Simulation summary

When the initial uptake of MoCl5 after the inhibitor 2,2,6,6-tetramethyl-3,5-heptanedione (enol) (100 Pa; a layer with a one-molecule gap in each cell wherever it stays) on bare W(110) versus amorphous Si3N4 with 4.3 NH2 and 4.3 NH per nm² (precursor at 10 Pa) is calculated with transition-state theory on rev-vdW-DF2//r²SCAN+rVV10 (no better than guessing on published processes) (remark: this method missed its lab check on sticking probabilities; first steps on ideal surfaces, not a film's selectivity; one patch of a glass that a learned potential made; the slab has a lower form; this approach missed its lab check on selectivity; uptake on Si3N4 may be too high; uptake on W(110) may be too high), the orders of magnitude by which uptake on W(110) is faster than on Si₃N₄ at 250 °C is 0.0 and the orders of magnitude by which uptake on W(110) is faster than on Si₃N₄ at 400 °C is 0.5.